DFT results

Ru segregant at the Σ3 (111)[1$\bar{1}$0] STGB in bcc Mo, solute at the Mo site with the most free volume, 1 atom per 0.69 nm² by r2SCAN meta-GGA (remark: this method missed its lab check) → segregation energy from a substitutional site in bulk Mo (negative if bound) -0.81 eV